Simulation summary

| crystal | space group | case | theory | remark | electron affinity [eV] |
|---|---|---|---|---|---|
| AuGaTe2 | Ibam | sheet, 1 layer | TASK | - | 3.64 |
| MgCdS2 | Pmc21 | (010) surface, 14.1 Å film | r2SCAN meta-GGA | - | 3.89 |
| beta-Be3N2(10-10) slab | - | 9.8-Å-thick slab | SCAN+rVV10 | - | 2.03 |
| cadmium arsenide (CdAs2) | P41212 | (001)-oriented surface, 20.6-Å-thick slab | HISS | - | 3.14 |
| ZrSe2Cl2 | - | F_Cl in a sheet, 25% F-doped | HISS | doubtful | 3.89 |
| ordered GeS0.25Se0.75 | Cmc21 | two-dimensional crystal, 2 layers thick | HLE16 | doubtful | 4.30 |
| B5As3Sb2 | C2 | (100) surface, 15.7 Å film | HISS | - | 5.01 |
| half-Heusler ZrIrAs | F-43m | (110) surface, 12.9 Å film | HSE12s | - | 3.72 |
| MgZn5Se4Te2(10-10) slab | P31m | 18.5-Å-thick slab | DFT (PBEsol) | - | 3.84 |
| scandium indium tin fluoride (ScInSnF6) | P3 | two-dimensional crystal, thickness 1 layer | vdW-DF-C09 | doubtful | 3.64 |
| magnesium vanadium oxide (MgVO3) | Cmcm | (010)-oriented surface, 15.2-Å-thick slab | DFT (PBEsol) | - | 3.80 |
| Mg2TaN3 | C2/c | (110) surface, 9.9 Å film | BLYP | - | 2.16 |
| TaWO4 | Pmn21 | (100) surface, 5.5 Å film | HSE06 hybrid DFT | - | 3.54 |
| ZnTiN2 | Pna21 | (010) surface, 9.7 Å film | r²SCAN+rVV10 | - | 2.55 |
| InSb2S4F | - | two-dimensional crystal | r²SCAN+D3(BJ)-ATM | - | 4.03 |
| Hg3STe2(100) slab | Imm2 | 11.2-Å-thick slab | optPBE-vdW | - | 4.98 |